Calculated properties

- F on O's site in amorphous In-Ga-Zn oxide (In:Ga:Zn = 5:1:3), at an O site originally bonded to Ga at 1.85 Å, Zn at 1.94 Å, Zn at 1.95 Å: r2SCAN (remark: a learned potential made the glass; not checked against measurements; one site in one model; in a larger cell the conduction band may take its electrons) transition level below conduction band (+1/-1) -0.79 eV
- amorphous In-Ga-Zn oxide (In:Ga:Zn = 3:1:1), O atom (bonded to 1 In, 1 Ga and 2 Zn; 2.86 Å from the defect) at an O vacancy holding two H (charge +2; as one H on metal and a hydroxyl; the missing O was bonded to 3 In and 1 Ga; nearest metals Ga at 1.7 Å, In at 2.3 Å, In at 2.6 Å, In at 2.9 Å and In at 3.3 Å): HSE06 on r2SCAN geometries (remark: such values missed their lab check; a learned potential made the glass) quadrupole coupling C_Q of ¹⁷O -2.50 MHz
- reaction Zr(MeCp)* → Zr(cyclo[C(CH2)CHCHCHCH])* + H* on Si-terminated ZrSi2(021) (axes c < a < b): RPBE//rev-vdW-DF2 (remark: the barrier may be too low, as DFT didn't follow the whole path) activation barrier from the adsorbed reactant 1.40 eV
- substitutional lead impurity at the Σ5 (210)[001] symmetric tilt grain boundary in face-centered cubic copper, one Pb atom per 0.14 nm² of boundary, pulled along its normal at 0 K with the lateral lattice held, 30-site bicrystal 3.6 Å across at its narrowest with boundaries 12 Å apart, strain counted from the clean bicrystal's length: r2SCAN distance between the Cu-Cu neighbours that the load stretches most (at 0% strain) 2.51 Å, radius of the largest void, to the nearest nucleus (at 0% strain) 2.2 Å
- amorphous InGaZnO4 (cooled at 3 K/ps), O atom (bonded to 2 In, 1 Ga and 1 Zn; 3.95 Å from the defect) at interstitial H (charge -1; as H on metal; nearest metals Zn at 1.7 Å, In at 1.8 Å, In at 2.8 Å, Ga at 3.3 Å and Zn at 3.5 Å): r2SCAN (remark: such values missed their lab check; a learned potential made the glass; usually not the lowest form at this charge) quadrupole coupling C_Q of ¹⁷O -2.89 MHz, field-gradient asymmetry η 0.79
- Mg and Zr co-doped wurtzite AlN (8.33% and 8.33% of cation sites, respectively), (0001) film at +3% biaxial strain, one quasi-random Al40Mg4Zr4N48 cell: r2SCAN+rVV10 (remark: this method missed its lab check) electromechanical coupling kt² 24.5 %
- amorphous HfO2 with 6.7 OH per nm², reaction [C2H3O2]* + Ru(tmm)(CO)3 → [C2H3O2]Ru(tmm)(CO)2* + CO (Ru(tmm)(CO)3 = tricarbonyl(trimethylenemethane)ruthenium) at a full inhibitor layer of acetic acid (bound by AcOH + OH* → C2H3O2* + H2O; 6.7 per nm²), less one molecule per cell,, 1.19 nm² cell: r2SCAN+rVV10 (remark: an unconfirmed saddle; one patch of a glass that a learned potential made) reacting Ru-O distance at the transition state 2.74 Å, reacting Ru-C distance at the transition state 2.73 Å
- dried amorphous SiO2, with strained, exposed Si and 1.4 free OH per nm², C atom (in C7H6O; bonded to 3 C) of reacted benzaldehyde (inserted into a surface Si-O bond), coverage 0.69 per nm²: PBEsol ΔSCF on r2SCAN+rVV10 geometries (remark: its lab check passed, but had no case like this; one small patch, and a learned potential made the glass; the surface is metastable, as it has a lower form; other products may be lower) core-level C 1s binding energy (from the vacuum level of the adsorbate-free surface, calibrated to one measured line) 290.03 eV
- N_O in amorphous In-Ga-Zn-O (In:Ga:Zn = 2:1:2), at an O site originally bonded to Ga at 1.80 Å, Zn at 1.96 Å, In at 2.10 Å: DD-PBE0 (remark: a learned potential made the glass; not checked against measurements, and a related check on crystals missed; one site in one model) reaction energy of filling the O vacancy (negative if favourable) (from ½N2, charge 0 when empty and -1 when filled, Fermi level at the conduction band minimum) 0.52 eV, reaction energy of filling the O vacancy (negative if favourable) (from ½N2, charge +2 when empty and -1 when filled, Fermi level at the conduction band minimum) -0.69 eV
- gaseous PtO3, name: platinum trioxide: ωB97X-D3(BJ) harmonic wavenumber (mode 1 of 6 in ascending order) 265 cm-1, harmonic wavenumber (mode 2 of 6 in ascending order) 273 cm-1, harmonic wavenumber (mode 3 of 6 in ascending order) 275 cm-1, harmonic wavenumber (mode 4 of 6 in ascending order) 869 cm-1, harmonic wavenumber (mode 5 of 6 in ascending order) 870 cm-1, harmonic wavenumber (mode 6 of 6 in ascending order) 971 cm-1
- amorphous In-Ga-Zn oxide (In:Ga:Zn = 2:2:1), O atom (bonded to 2 In and 1 Ga; 3.64 Å from the defect) at interstitial H (charge +1; as a hydroxyl; nearest metals Zn at 2.4 Å, In at 2.6 Å, In at 2.7 Å, Zn at 2.8 Å and Ga at 2.9 Å): r2SCAN (remark: such values missed their lab check; a learned potential made the glass) quadrupole coupling C_Q of ¹⁷O 3.96 MHz, field-gradient asymmetry η 0.76
- aqueous silicon nitride etch step in which water breaks the Si-N bond of the model cluster Si(NHSiH3)2F-NHSiH3 with the help of ethylene diamine, 3 further explicit waters, etchant at 1 mol/L, associative path: ωB97M-V/SMD//B3LYP-D4 (remark: this method missed its lab check) Gibbs energy of the fourth transition state relative to the separated reactants (Si-N breaks and H transfer, 25 °C) 16.1 kJ/mol, Gibbs energy of the product complex relative to the separated reactants (25 °C) -15.0 kJ/mol
- adsorbed O atom on CO-precovered Ru(10-15), CO precoverage 8.9 × 10¹⁴ cm⁻², 1.35 nm² cell: rev-vdW-DF2 (remark: the layer rearranges into a higher form than its reference, and a lower one may exist; the search may have missed a lower arrangement of the layer) net Bader charge on the adsorbate -0.73 e, work function change on adsorption -0.01 eV, highest harmonic wavenumber of the adsorbate 610 cm-1
- MeOH adsorbed on W(110), with half a layer of O in threefold hollows (2×1), coverage 0.88 per nm², intact: RPBE shortest bond from adsorbate O to surface W 2.44 Å
- pseudomorphic Ir on Al(100): r2SCAN+rVV10 (remark: this method missed its lab check on wetting) energy per atom to add monolayer 1 from the unstrained bulk metal (negative if it wets) -0.10 eV, energy per atom to add monolayer 2 from the unstrained bulk metal 0.70 eV, energy per atom to add monolayer 3 from the unstrained bulk metal -0.12 eV, change in surface energy from the first monolayer, against the bulk metal -0.21 J/m², binding energy per atom of the first monolayer against free atoms (positive if bound) 7.68 eV, energy per atom to bury the first monolayer under the substrate's top layer -1.56 eV
- polar orthorhombic (Pca21) Hf0.5Zr0.5O2 with La on 3.12% of the cation sites, Y on 3.12% of the cation sites and compensating vacancies on 1.56% of the O sites, stress-free, one quasi-random Hf15Zr15LaYO63 cell, single domain, axis 1 the long one and 3 along the polarization as counted from fluorite: r2SCAN (remark: not checked against measurements) piezoelectric constant e33 -1.41 C/m², piezoelectric constant e31 -1.66 C/m², piezoelectric constant e32 -1.72 C/m², piezoelectric constant e15 -0.27 C/m², piezoelectric constant e24 0.62 C/m²
- the reaction Al(CH3CH(CH2)CH3)2(Me-amd)* → Al(CH3CH(CH2)CH3)2* + Me-amd* on Al/Co-terminated CoAl(110), Me-amd: N,N'-dimethylacetamidinate: r2SCAN+rVV10//rev-vdW-DF2 (remark: the same calculation in rev-vdW-DF2 missed its lab check; the slab's lower magnetic state isn't used) energy of the transition state relative to the gas-phase reactant -2.29 eV
- F_O in amorphous In-Ga-Zn-O (In:Ga:Zn = 4:2:3), at an O site originally bonded to In at 2.07 Å, In at 2.10 Å, In at 2.17 Å, Fermi level at the conduction band minimum, against ½F2 and ½O2: HISS (remark: a learned potential made the glass; not checked against measurements; one site in one model) formation energy (charge +1) -1.22 eV
- hydroxylated α-Al2O3(0001), with 15.3 bridging OH per nm², C atom (in C2H6Ga; bonded to 3 H and Ga; one of 2 alike) of the adsorbed product of the step O-H* + GaMe3 → O-GaMe2* + CH4, coverage 0.73 per nm²: PBEsol ΔSCF on r2SCAN+rVV10 geometries (remark: its lab check passed, but had no case like this; the product may have lower forms) core-level C 1s binding energy (from the vacuum level of the adsorbate-free surface, calibrated to one measured line) 288.31 eV
- HfAu3 (Pmmn), r2SCAN structure, axes a < c < b: PBEsol ballistic conductance per area (across the (001) plane) 0.363 ×10¹⁵ S/m², ballistic conductance per area (across the (100) plane) 0.485 ×10¹⁵ S/m², ballistic conductance per area (across the (010) plane) 0.696 ×10¹⁵ S/m², ballistic conductance per area (across the (110) plane) 0.550 ×10¹⁵ S/m², ballistic conductance per area (across the (101) plane) 0.457 ×10¹⁵ S/m², ballistic conductance per area (across the (011) plane) 0.545 ×10¹⁵ S/m²
- N on an interstitial site at the (113) twin boundary in C54-structured TiSi2, one solute atom per 0.72 nm², with a the shortest axis and c the longest: RPBE (remark: not checked against measurements; the fracture surfaces are metastable) Rice-Wang change in the work of separation per solute atom (negative if embrittling) (solute at its most stable site on either fracture surface) -0.61 eV
- P-decorated coherent Rh(111)/Ru(0001) interface, one solute atom per 0.75 nm², matched at 1:1 surface cells, rotated by 0°, Ru strained by -0.6% and -0.6%: PBEsol (remark: the same calculation in r2SCAN missed its lab check; an idealized interface, with no sites tried inside the Ru; the conductor would break within itself first) Rice-Wang change in the work of separation per solute atom (negative if embrittling) (solute on the Ru fracture surface) -1.59 eV
- P-4m2 phase of Si3Ge in which aluminum substitutes for 4.17% of the silicon atoms (1.5×10²¹ dopants per cm³), ordered alloy, periodic array of neutral dopants, site beside 2 Si and 2 Ge, at the undoped r2SCAN lattice, site symmetry mm2: r2SCAN (remark: not checked against measurements; another form is close in energy, and other methods may prefer it) lattice strain along c if the cell were freed 0.266 %, lattice strain perpendicular to c if the cell were freed 0.235 %, linear lattice strain per dopant density 1.63 Å³, calculated change in the band gap from the dopants' lattice strain alone 0.015 eV
- isolated neutral Na–Rh diatomic system, lowest electronic state found, relative to the separate atoms: scalar-relativistic CCSD(T) (remark: not checked against measurements; less sure, as one determinant describes the pair poorly) interaction energy (0.6 Å apart) 536.9 eV